{"compound": "Cu (copper)", "space_group": "Fm3̄m, cubic", "system": "random distribution of F on the Cu sublattice, 2.9 defects per 100 lattice sites, static lattice, directionally averaged", "method": "PBEsol + Kubo-Greenwood", "remark": "many defects may have changed form on relaxing", "residual resistivity [μΩ cm]": 11.4, "residual resistivity per defect concentration [μΩ cm per % of sites]": 4.0}
{"compound": "Mo", "space_group": "Im-3m", "system": "randomly placed Ta atoms on Mo sites, 25.0 per 100 lattice sites, atoms at rest, averaged over directions", "method": "PBEsol + Kubo-Greenwood", "remark": "the extrapolation to zero broadening is over 20% unsure; spin-orbit coupling, which is left out, would probably raise it", "residual resistivity [μΩ cm]": 6.4, "residual resistivity per defect concentration [μΩ cm per % of sites]": 0.26}